transition-state theory on rev-vdW-DF2//r2SCAN+rVV10 (no better than guessing on published processes) gives the initial uptake of (cyclopentadienyl)tris(dimethylamido)hafnium after the inhibitor trimethoxy(propyl)silane (100 Pa; a layer with a one-molecule gap in each cell wherever it stays) on clean W(110) surface versus an a-SiO2 surface with 4.1 OH groups per nm² (precursor at 10 Pa) (remark: this method missed its lab check on sticking probabilities; first steps on ideal surfaces, not a film's selectivity; one patch of a glass that a learned potential made; the slab has a lower form; this approach missed its lab check on selectivity) a log10 of the uptake rate on W(110) over that on SiO2 (150 °C) of 0.0.